r2SCAN meta-GGA predicts that a H–vacancy defect pair (H_i–V_Zn) in zinc-blende ZnS (charge -1, C3v symmetry, local vibrational mode: the 2nd highest of 3, a bend or wag of H across its bond to S, 2-fold degenerate) has a deuterium isotopic shift Δν in the harmonic approximation (D substituted for the defect H) of -148.4 cm^-1 and a harmonic frequency ratio r = ω(H)/ω(D) for deuterium substitution of the defect's hydrogen of 1.351. RPBE gives an oxygen adatom on zirconium (0001) (remark: the same calculation in r2SCAN+rVV10 missed its lab check on barriers; the program warned about an electronic state; the slab's magnetism may be an artefact) an E_a for hopping along the fast-diffusion direction of 0.748 eV. HSE06 on r2SCAN geometries predicts that an O atom (bonded to 1 In, 1 Ga and 1 Zn; 3.66 Å from the defect) at interstitial H (charge -1; as a hydroxyl; nearest metals Zn at 2.6 Å, In at 2.7 Å, Ga at 3.4 Å, Ga at 3.5 Å and Zn at 3.6 Å) in underdense amorphous InGaZnO4 of density 5.24 g/cm³ (remark: such values missed their lab check; a learned potential made the glass; metals trap two of the electrons, and in HSE06 such forms are almost never as stable as charge +1; includes a lasting rearrangement of the glass) has a ¹⁷O C_Q of 2.47 MHz. r2SCAN meta-GGA predicts that an O atom (bonded to 4 Zn; 2.69 Å from the defect) at an O vacancy holding one H (charge +1; as H on metal; the missing O was bonded to 5 Zn; nearest metals Zn at 2.1 Å, Zn at 2.1 Å, Zn at 2.4 Å, Zn at 2.4 Å and Zn at 2.8 Å) in Ga-Zn-O in the amorphous phase (Ga:Zn at. ratio 1:5) (remark: not checked against measurements; a learned potential made the glass; without the cell's charged background, about 0.2 eV higher per unit of positive charge; with the core hole its sign may differ) has an initial-state ΔBE(O 1s) vs. the O mean in the defect-free film of 0.21 eV and an initial-state oxygen 1s core-electron binding energy minus that of the same atom without the defect of 0.34 eV. RPBE//r2SCAN+rVV10 gives the originally bare (1-102) face of alpha-Al2O3 with 1.6 oxygen atoms removed per square nanometer and 2 F put in place of each (1.22 nm² slab cell) (remark: a rebuilt layer, which a real surface needn't reach) a vacuum level offset between the modified and unmodified surfaces (modified minus unmodified), referenced to the bulk-like region of the slab of 0.63 eV. optB88-vdW//rev-vdW-DF2 predicts that the reaction 5 TiCl4(g) + 16 Si2Cl6(g) → Ti5Si3(s) + 29 SiCl4(g) (remark: this method missed its lab check, putting depositions too far uphill) has an electronic energy of reaction of 3.16 eV, a free energy change of the reaction at 200 °C, 1 bar of each gas of -0.59 eV, a free energy change of the reaction at 300 °C, 1 bar of each gas of -1.25 eV and a free energy change of the reaction at 400 °C, 1 bar of each gas of -1.87 eV. ωB97M-V/SMD//B3LYP-D4 with no outer waters gives aqueous-phase [BaF(H2O)7]+ (distorted dodecahedral, singlet) a F ligand charge (IAO) of -0.97 e and an IAO charge per coordinated H2O (avg.) of 0.02 e. rev-vdW-DF2 on r2SCAN+rVV10 geometries gives one H2O molecule in a-ZrSiO4 (remark: not checked against measurements; a learned potential made the glass; for the intact gas, which may also react with the glass; in some cells one of the path's saddles is unconfirmed, so the barrier may be too low, or a lower path may be missing) a median permeation activation energy E_P (5 cells, maximum along the most favorable pathway through the glass, measured from the free gas) of 0.58 eV and a migration barrier from the lowest-energy site to the highest saddle point on the most favorable path through the glass, median across 5 simulation cells of 1.62 eV. PBEsol (partly with r2SCAN force constants) + T-matrix gives a vacancy on Sb's site in zinc-blende gallium antimonide (in the q = +1 charge state) (remark: not checked against measurements; the defect's scattering is probably a little low; a charged defect's resonance can depend on the cell's size; from a small supercell, whose images affect the defect strongly; the host's gap nearly or wholly closes in this functional; a lower structure may have been missed; this charge state may not be the stable one) a first (lowest) phonon-scattering resonance frequency, from phase shifts, whether sharp or broad of 1.1 THz. DFT-LDA gives polar orthorhombic (Pca21) HfO2 with Sr on 6.25% of the cation sites and Mo on 6.25% of the cation sites (stress-free, one quasi-random Hf28Sr2Mo2O64 cell, single domain, axis 1 the long one and 3 along the polarization as counted from fluorite) (remark: not checked against measurements; uncertain, as one strain is very soft) a piezo coefficient d33 of -3.2 pm/V, a piezo coefficient d31 of -3.0 pm/V, a piezo coefficient d32 of -1.6 pm/V, a piezo coefficient d15 of -1.9 pm/V and a piezo coefficient d24 of 9.4 pm/V. r2SCAN+rVV10 predicts that scandium and molybdenum co-doped tetragonal-phase HfO2 (P42/nmc), at 12.5% and 6.25% of cation sites, respectively (no applied stress, one SQS realization with cell contents Hf26Sc4Mo2O64) (remark: not checked against measurements; the tetragonal cell is distorted, and is tetragonal only on average) has a mean high-frequency relative permittivity of 4.90. r2SCAN meta-GGA predicts that La on Hf's site next to interstitial Cu in monoclinic HfO2 (P21/c) (net spin 1 μB at charge +1 and 0 μB at charge 0) (remark: such values missed their lab check) has an E_rel (q = +1, from the q = 0 geometry) of 1.58 eV and an E_rel (q = 0, from the q = +1 geometry) of 1.33 eV. DD-PBE0 predicts that a substitutional fluorine impurity (F_O) in an amorphous oxide of Ga and Zn in the atomic ratio 2:1 (E_F at the conduction band edge, referenced to half the total energies of F2 and O2) (remark: a learned potential made the glass; not checked against measurements) has a std. dev. of formation energy over sites, q = +1 of 0.42 eV and a std. dev. of formation energy over sites, q = -1 of 0.57 eV. RPBE on rescaled r2SCAN geometries gives an extra O atom in amorphous Cu50Zr50 (mean over cells, without zero-point energy) (remark: not checked against measurements; a site's energy may be too low, if the glass itself settled; a most stable site has a host atom moved to another place, and a lower one may have been missed; a learned potential made the glass) a lowest site solution energy per atom referenced to gaseous O2 in its triplet state of -4.95 eV. r2SCAN meta-GGA predicts that a Ga atom (bonded to 4 O; to 5 O without the defect; 2.21 Å from the defect) at an O vacancy (charge +2; the missing O was bonded to 3 Ga; nearest metals Ga at 2.1 Å, Ga at 2.2 Å, Ga at 3.0 Å, Ga at 3.1 Å and Ga at 3.3 Å) in amorphous Ga2O3 (remark: such values missed their lab check; a learned potential made the glass) has a ⁷¹Ga C_Q of 18.4 MHz and a quadrupolar asymmetry parameter η_Q of 0.87. RPBE//rev-vdW-DF2 gives the reaction Al(CH3)2Cl* → Al(CH3)2* + Cl* on Al-terminated Al3Ti(110) precovered with 15.0 F per nm² (1.4 nm² cell) (remark: the layer has a lower arrangement that the search missed; the surface itself rearranges; the layer rearranges into a higher form than its reference, and a lower one may exist; may include a further rebuilding of the surface; any barrier to entering the layer is left out; only an estimate, as no saddle converged) a transition-state energy relative to the gas-phase reactant of -0.24 eV. HSE06 hybrid DFT predicts that V_As near the Al0.25Ga0.75As/GaAs(001) interface, with the Al0.25Ga0.75As pseudomorphic (depth in Al0.25Ga0.75As = 7.8 Å relative to interface 2, first-shell neighbours 1×Al, 3×Ga) (remark: one site in one model) has a total spin magnetization in charge state -1 of 0.00 μB and a d_min(Al-Ga) across the vacancy, q = -1 of 2.81 Å. PBEsol on r2SCAN+rVV10 geometries predicts that a free-standing (10-10) film of 6 cation layers cut from wurtzite (P63mc) GaN (2×1 cell, bare, doped with 1 In for Ga per 33 Å² cell, dopants in the outermost cation layer) (remark: not checked against measurements) has a solution energy (taking up wurtzite InN and giving off wurtzite GaN) of 0.122 eV per In and a dopant-induced shift in the vacuum-level step ΔE_vac (dopant side minus far side) of -0.44 eV. PBEsol on HSE06 geometries gives a vacancy–S defect pair (VSi–SC) in 4H-silicon carbide (P6_3mc) (4H polytype, q = 0, S = 1, C(h) and Si(h) sites, near-Cs) a net unpaired spin on all carbon atoms combined of 1.82 electrons, a net unpaired spin on all sulfur atoms combined of 0.03 electrons and a net unpaired spin on all silicon atoms combined of 0.15 electrons. r2SCAN on r2SCAN+rVV10 geometries predicts that a slab model of the tetragonal Hf0.5Zr0.5O2 (100) surface (P42/nmc, free-standing, 8 cation layers) (indices defined for lattice constants 3.6, 3.6, 5.2 Å, hafnium and zirconium occupying alternate planes, double-sided adsorption with 3 NH3 per side in a 37 Å² cell) (remark: not checked against measurements; some molecules are loosely bound and turn easily; sensitive to the arrangement of H) has an absolute difference in E_vac between the top and bottom surfaces of 0.00 eV. ωB97X-D3(BJ) predicts that gaseous BMe2(NC4H8)⁺ (doublet, cation of: dimethyl(pyrrolidino)borane) has a Hirshfeld charge of the boron atom of 0.27 e, a Hirshfeld partial charge on each Me ligand of 0.04 e, a Hirshfeld charge on the pyrrolidino ligand of 0.64 e, a Hirshfeld spin population ρ_spin(B) of 0.04, a Hirshfeld spin on each CH₃ ligand of 0.04 and a Hirshfeld spin population on the pyrrolidino ligand of 0.89. ωB97X-D3(BJ) predicts that gaseous NbCl5(py)⁻ (doublet, anion of: pentachloro(pyridine)niobium) has a highest Hirshfeld spin population among the chlorine atoms of 0.06 and a stockholder spin population of the pyridine ligand of 0.03. r2SCAN ΔSCF on r2SCAN+rVV10 geometries gives an I atom (bonded to Hf) of intact adsorbed HfI4 on bare Ge(100), with buckled dimers (p(2×2)) (coverage 0.78 per nm²) (remark: not checked against measurements; less sure, as electrons probably drifted into a level that the hole pulls down; a charge-transfer final state, so the main line may lie higher) an I 3d5/2 BE shift (reference: I attached to Hf in HfI4 vapor) of -1.75 eV and a final-state component ΔE_final of the I 3d5/2 shift from I bonded to Hf in HfI4 gas of -1.71 eV. ωB97M-V/SMD//B3LYP-D4 with no outer waters gives aqueous [Zr(C5H7O2)2(OH)2] (distorted octahedral, singlet, ligand bound by 4 carbonyl O; ligand, in any protonation state: acetylacetonate) a lowest Wiberg bond order from Zr to the ligand's carbonyl O of 0.41, a highest Wiberg bond order from Zr to the ligand's carbonyl O of 0.50 and a Wiberg bond index (WBI) between Zr and the hydroxo ligand of 0.89. r2SCAN+rVV10 predicts that Ge on Al's site in GaAlSb2 (P-4m2) (an ordered alloy) has a germanium Bader net charge at a total defect charge of +1 of 0.04 e. HSE06-D3(BJ) on r2SCAN+rVV10 geometries gives polar α-In2Se3-type monolayer Ga2Se3 carrying a GaSe-type InTe monolayer on top (√3×√3 on 2×2 cells, rotated by 30°, the polar layer strained to fit, the polar layer's dipole towards GaSe-type InTe, which lies on its fourfold side) (remark: not checked against measurements) an electrostatic potential difference (top vacuum minus bottom vacuum) of 1.324 V. binary-encounter-Bethe (BEB) theory on G0W0 levels//ωB97X-D3(BJ) predicts that gaseous W(CO)5(PH3) (name: pentacarbonyl(phosphine)tungsten) (remark: not checked against measurements) has a total electron ionization (EI) cross-section maximum of 26.3 Å² and a position of the maximum in the electron ionisation cross-section of 80 eV. r2SCAN ΔSCF on r2SCAN+rVV10 geometries predicts that a surface Ti atom (bonded to 5 N, and to Ga of the adsorbate; level with the adsorbate-free surface's top heavy atom) beside the adsorbed product of the step GaMe3 → GaMe2* + Me* on bare (100) face of TiN (surface coverage 0.86 nm⁻²) (remark: its lab check passed, but had no case like this; the program warned about the relaxation's electronic state; its calibration, in a metal, may not carry over; the product may have lower forms) has a Ti 2p3/2 binding energy (referenced to the Fermi level, calibrated to one measured line) of 454.76 eV. r2SCAN+rVV10 predicts that the etch step (*O)3SiF + HF(g) + H2O(g) → (*O)2SiF2 + *OH + H2O(g) (HF breaking the Si-O back bond, with H2O as the proton's relay; once the site has reacted with 1 HF) on bare α-quartz SiO2(0001), closed by siloxane bridges (1.44 nm² cell) has an equilibrium length of the product's new Si-F bond of 1.57 Å and an equilibrium length of the product's new O-H bond of 0.96 Å. harmonic transition-state theory on RPBE//rev-vdW-DF2 predicts that the reaction Ru(Me-amd)(CO)2* → Ru(Me-amd)(CO)* + CO* on Ru(0001) (Me-amd: N,N'-dimethylacetamidinate) (remark: a ligand is bound by another atom than usual) has a log10 of the forward rate coefficient in s⁻¹ at 200 °C of 9.9, a log10 of the forward rate coefficient in s⁻¹ at 300 °C of 10.5 and a log10 of the forward rate coefficient in s⁻¹ at 400 °C of 10.9. r2SCAN ΔSCF on HSE06 geometries gives an O atom (bonded to 2 Si at 1.61 to 1.65 Å with an angle of 145°; 4.0 Å from the defect's centre; 0.4 Å into the amorphous SiO2 from the interface) at interstitial O (charge 0; 2.0 Å into the Si from the interface) in a stack of (110)Si/SiO2 structure (remark: atoms' shifts narrowly missed their lab check; one small model of the interface) an E_B − ⟨E_B⟩ for O 1s (average taken inside the amorphous SiO2 without the defect) of -0.92 eV. binary-encounter-Bethe (BEB) theory on G0W0 levels//ωB97X-D3(BJ) gives gaseous SiCl2BrI (name: bromodichloroiodosilane) (remark: not checked against measurements) a total ionization cross section at an incident electron energy of 100 eV of 17.4 Å², a total ionization cross section at an incident electron energy of 200 eV of 13.0 Å², a total ionization cross section at an incident electron energy of 500 eV of 7.26 Å² and a total ionization cross section at an incident electron energy of 1000 eV of 4.31 Å².